Simulation summary

compound  symmetry  system  theory  remark  result
CsCd4Bi3  P4/mmm  +2.4% strain applied along the [110] axis  DFT (PBEsol)  -  density of states within about 0.2 eV of the Fermi level 0.224 states/eV per atom; energy relative to the unstrained cell 0.931 meV/atom; uniaxial stress, positive in tension 0.420 GPa
TiWNiAl5  P2  +1.5% strain applied along the [010] axis  rSCAN  -  density of states within about 0.2 eV of the Fermi level 0.583 states/eV per atom
TiMo4Al  C2/m  -  BEEF-vdW  -  density of states within about 0.2 eV of the Fermi level 0.828 states/eV per atom
MoIr7  P-6m2  on the lattice of MoCo7  v2-sregTM  doubtful  density of states within about 0.2 eV of the Fermi level 0.645 states/eV per atom